[PW91] Pb2SSe [R-3m], (11-20) surface, 8.5 Å film (remark: doubtful: it includes the strain energy of another functional's geometry): surface energy = 0.25 J/m²
[r2SCAN] IrPt, slab model of the (010) surface, t ≈ 8 Å, outermost Ir atoms replaced with Ag: density of states within about 0.2 eV of the Fermi level = 0.985 states/eV per atom
[LAK] N₂ScY [C2/m]: calculated widest gap near the Fermi level = 0.695 eV, calculated gap between filled and empty levels = 0.695 eV
[r2SCAN] HfMoZrTi2N5 [Cm]: density = 8.283 g/cm³, mean distance to the nearest neighbour = 2.123 Å, lattice constant a = 9.795 Å, lattice constant b = 4.391 Å, lattice constant c = 6.930 Å, β of the conventional cell = 134.4 °